[HSE06 with r²SCAN's spin-orbit shift] 1L-In2Se3-oct/1L-PbI2: calculated lower sheet's gap = 2.54 eV, calculated upper sheet's gap = 1.50 eV
[r²SCAN+rVV10 with HSE06 band edges] LiF (100)/B6O (10-11) interface: valence offset (film less substrate) = -5.12 eV, conduction offset (film less substrate) = 3.93 eV
[r²SCAN+rVV10] P63/mmc C(0001) on P-3c1 Mg4Nb2O9(0001) (remark: this method failed a lab check: work of separation): work of separation = 0.429 J/m²
[HSE06] α-cadmium diphosphide: calculated band gap = 2.11 eV; vs lab value: CdP2 (phase not stated): band gap 2.02 eV
[r²SCAN+rVV10 with HSE06 band edges] Ba2NF (10-14)/ZnSe (100) interface: valence offset (film less substrate) = 1.27 eV, conduction offset (film less substrate) = 0.767 eV
[r²SCAN+rVV10] Ti (10-10) grown on CaB2O4 (001), coincidence cell 3 (remark: this method failed a lab check: work of separation): work of separation = 1.28 J/m²
[r²SCAN+rVV10] P63/m Nb3Se4(10-10) on Imm2 Cu2SnTe3(010): work of separation = 0.828 J/m², shortest distance across = 2.46 Å, contact potential = -0.877 eV
[r²SCAN with HSE06 band edges] NiGe on BeTe(001) (remark: this method failed a lab check: a barrier's change between two contacts on one III–V crystal; this method failed a lab check: a barrier's change between two nitrides or other such compounds on Si or Ge): electron barrier = 1.66 eV, hole barrier = 0.745 eV
[r²SCAN+rVV10] Pb (111) on a LaAlO3 (11−20) (rhombohedral perovskite structure) substrate (remark: this method failed a lab check: a work of adhesion's change between two substrates): work of separation = 0.490 J/m², work of adhesion (at most twice the metal's surface energy) = 0.494 J/m², contact angle = 86.5 degrees
[r²SCAN+rVV10 with HSE06 band edges] I41/amd TaBO4(100) on P-4m2 InGaP2(100) [zincblende (110)]: valence offset (film less substrate) = -3.14 eV, conduction offset (film less substrate) = 0.372 eV
[r2SCAN] strontium gallium oxide (Sr3Ga2O6) (I4/mmm): volume = 13.6 Å³/atom
[r²SCAN+rVV10] Pnma ThS2(100) on C2/m Ga2O3(100): work of separation = 0.318 J/m², shortest distance across = 2.61 Å, interface dipole = -0.313 eV
[r²SCAN+rVV10] Na (111) grown on BaCu2O2 (100): shortest distance across = 2.20 Å, interface dipole = 0.371 eV
[r²SCAN+rVV10] Co2B (110) grown on BiF3 (010): shortest distance across = 2.00 Å, interface dipole = -0.539 eV
[r²SCAN+rVV10 with HSE06 band edges] hexagonal BN (0001)/SrMg2Bi2 (10-11) interface: valence offset (film less substrate) = -3.87 eV, conduction offset (film less substrate) = 1.09 eV
[r²SCAN+rVV10] CuScO2 (11-22) grown on tetragonal BaTiO3 (110), coincidence cell 2: work of separation = 1.74 J/m², shortest distance across = 1.88 Å, interface dipole = 1.12 eV
[r²SCAN+rVV10 with HSE06 band edges] Pb (111) on top of MnPS3 (001) (remark: this method failed a lab check: a barrier's change between two metals on one substrate): electron barrier = 0.509 eV, hole barrier = 2.48 eV
[r²SCAN+rVV10 with HSE06 band edges] RbHoSe2 (10-11)/CuGaSe2 (110) interface (remark: 4f levels left out): valence offset (film less substrate) = -0.308 eV, conduction offset (film less substrate) = 0.892 eV
[r²SCAN+rVV10] MnBi (10-10) grown on LaPd3 (110): work of separation = 2.19 J/m², shortest distance across = 2.64 Å, contact potential = 0.191 eV
[r²SCAN+rVV10] AlAs (110) grown on AuBr (001): work of separation = 0.171 J/m², shortest distance across = 3.45 Å, interface dipole = -0.0185 eV
[r²SCAN+rVV10] ilmenite-type CaSnO3 (0001) grown on TeO3 (0001): interface dipole = -2.62 eV
[r²SCAN+rVV10] Nb3Se4 (10-10) grown on YPt3 (110): work of separation = 2.34 J/m², shortest distance across = 2.37 Å, contact potential = -1.22 eV
[r²SCAN+rVV10] Pm-3n V3Ge(100) on Fm-3m TiC(100): work of separation = 3.04 J/m², shortest distance across = 1.98 Å, contact potential = -0.232 eV
[r²SCAN+rVV10 with HSE06 band edges] Fm-3m Pd(110) on F-43m ThNiSn(110) (remark: this method failed a lab check: a barrier's change between two metals on one substrate): electron barrier = 0.0107 eV, hole barrier = 0.221 eV